Calculations on a C vacancy with added 3 H near the interface of SiO2 on the polar faces of 4H-SiC (3.8 Å into the 4H-SiC from interface 1, the Si face, (0001), of 4H-SiC against SiO2) with r2SCAN (remark: one site in one model; a metastable level in HSE06; the same calculation in HSE06 missed its lab check) yield an E_t − E_v (+3/+2), 4H-SiC of 0.55 eV.